DFT results

| crystal | symmetry | case | functional | remark | result |
|---|---|---|---|---|---|
| Zn11Pb | I41/amd | - | r2SCAN meta-GGA | - | formation energy 0.03 eV per atom |
| InSiAsO6 | P2/m | - | HSE06 hybrid DFT | - | volume 9.9 Å³ per atom |
| ScC2O4N2H4F | P4/n | - | HSE06 hybrid DFT | - | static dielectric constant 5.6 |
| Cr4Ti5GeO18 | P-1 | - | r2SCAN+U | without LO-TO splitting | highest zone-center phonon 835 cm⁻¹ |
| La6CuIn3Te14 | P3 | temperature: 300 | Boltzmann equation in PET-MAD, on a structure that the potential relaxed and DFT didn't | - | mean lattice thermal conductivity at 300 K by the Boltzmann equation in a learned potential 0.51 W/(m K); lattice thermal conductivity in its best direction at 300 K by the Boltzmann equation in a learned potential 0.52 W/(m K); lattice thermal conductivity in its worst direction at 300 K by the Boltzmann equation in a learned potential 0.51 W/(m K); ratio of the best direction's lattice thermal conductivity to the worst's at 300 K by the Boltzmann equation in a learned potential 1.02; mean lattice thermal conductivity with one isotope of each element at 300 K by the Boltzmann equation in a learned potential 0.51 W/(m K); mean width of the phonons, as a share of their frequency, at 300 K by the Boltzmann equation in a learned potential 2.61 % |
| LiAlGe | F-43m | - | HSE06 hybrid DFT | - | computed least direct gap 2.15 eV |
| Nb3W (121) | Immm | - | r2SCAN meta-GGA | - | surface energy 2.81 J/m² |
| MgAl4Ti5N10 (01-13) | P3m1 | - | r2SCAN meta-GGA | - | surface energy 2.04 J/m² |